Computed values

Formula  Space group  System  Method  Remark  Result
Pd5CuBi2  Pmma  -  r²SCAN, from the optical spectrum  -  Drude plasma energy ħω_p 3.76 eV
Mn2InW3Se8  Cm, No. 8  -  r2SCAN  the magnetic order is undecided  maximum on-site magnetic moment 4.31 μB; spontaneous magnetization 0.04 T
Sc4V2O9  P-3c1, No. 165  -  HSE06  -  calculated min. direct gap 2.62 eV
Sm2TcAl3  P63/mmc, No. 194  -  r2SCAN  -  density 6.57 g/cc; energy relative to the most stable decomposition products -22 meV/atom; electronic density of states at the Fermi level N(E_F) 0.43 per eV per atom
C40 TaGe2  -  -  r2SCAN  -  formation enthalpy -0.20 eV per atom
ordered Cd0.8Zn0.2S  R3m, No. 160  -  HSE06  -  magnetic moment 0.00 Bohr magnetons per atom
marcasite RuP2  -  -  r2SCAN  -  magnetic moment 0.00 Bohr magnetons per atom
Ca4MgAl2Si3O14  P1, No. 1  (100) surface plane  r2SCAN  may be polar  specific surface energy 2.07 J/m^2
MgZnS2  I-42d  temperature: 300, grain: 20  Boltzmann equation in r²SCAN  -  direction-averaged lattice contribution to the thermal conductivity at 300 K from Boltzmann transport theory at the r2SCAN level 14.79 W/mK; smallest eigenvalue of the κ_L tensor at 300 K (r2SCAN-BTE) 14.45 W/mK; ratio of maximum to minimum directional lattice thermal conductivity at 300 K from the Boltzmann transport equation with the r2SCAN functional 1.07; average phonon linewidth-to-frequency ratio at 300 K from the Boltzmann transport equation with r2SCAN 1.03 %; r2SCAN BTE coherent share of κ_lat at 300 K 1.35 %; direction-averaged κ_L (r2SCAN, 300 K, 20 nm grains) 3.22 W/mK
Sr2Ir2Zn  Immm, No. 71  -  r2SCAN  the magnetic order is undecided  magnetic moment 0.14 Bohr magnetons per atom
Hg2CdTe3  Cc, No. 9  (101) surface plane  r²SCAN+rVV10  -  specific surface energy 0.30 J/m^2
YMgNi4  F-43m  -  r2SCAN  -  volume per atom 13.9 A^3/atom
Tl6WO12  R-3, No. 148  -  r2SCAN  -  rigidity modulus 41 GPa; Young's modulus 113 GPa
La4S3  I-43d, No. 220  (110) surface plane  r2SCAN  -  specific surface energy 0.84 J/m^2
ordered ZnSe0.25S0.75  I-42m, No. 121  temperature: 900, bands: hse06, carriers: electrons, doping: 19  phonons at Γ and the response to a field (r²SCAN)  -  AMSET input static dielectric constant ε_0 8.8; effective energy of the polar optical phonons 39 meV
Zn3Al2Te6  R3, No. 146  -  G0W0 with spin-orbit coupling  -  calculated bandgap 2.69 eV
Pb2CrO5  C2/m, No. 12  -  r²SCAN, averaged at 300 K, over all directions  -  average hole effective mass 2.00 m_0
Rb3Tl3Bi2  Cmcm, No. 63  (010) surface plane  r2SCAN  -  work function Φ 2.16 eV
Ti4BN2  Cmcm, No. 63  spin-orbit: if heavy  r2SCAN  -  line resistivity at 8 nm linewidth and 300 K (square cross-section, r2SCAN with any spin-orbit coupling correction) 35.0 micro-ohm cm
FeVSbO6  P42nm  -  r²SCAN+U+rVV10  -  rigidity modulus 114 GPa; Young's modulus 294 GPa
Mn3WO6  R-3, No. 148  -  Meep, on r²SCAN with the gap of HSE06  -  extinction ratio of the wire grid at 248 nm 11.5 dB; WGP transmittance at 248 nm 60 %
ScTaC  R-3m, No. 166  spin-orbit: if heavy  Ziman's formula (on r²SCAN's electron-phonon coupling, with PBEsol's spin-orbit correction)  -  temperature coefficient of the phonon-limited resistivity at 300 K (r2SCAN, with any spin-orbit correction) 0.429 % per K
MgV2O5  Cmcm, No. 63  -  r2SCAN  -  volume per atom 12.6 A^3/atom
AgZn2InSe4  I-42m, No. 121  -  HSE06  -  calculated bandgap 1.49 eV